{"formula": "Ru", "sg": "P63/mmc", "case": "substitutional Al-P pair (both on Ru sites), cell with 96 lattice sites, actual separation 2.90 Å, nominal site separation 2.65 Å, 2 mutual host neighbours", "xc": "DFT (r2SCAN)", "remark": "this method missed its lab check on indium's pairs in Cu and Ag; the interaction reaches far, so further shells and periodic images may matter", "pair binding energy (positive when binding is favorable) [eV]": 0.136}
{"formula": "Mo", "sg": "Im-3m", "case": "defect pair of silicon and off-center fluorine, each replacing one molybdenum atom,, supercell, N_sites = 108", "xc": "RPBE on rescaled r2SCAN geometries", "remark": "the same calculation in r2SCAN missed its lab check on indium's pairs in Cu and Ag; may include binding to the vacancy beside F", "binding energy (most stable structure identified, positive for attraction and negative for repulsion) [eV]": 0.310}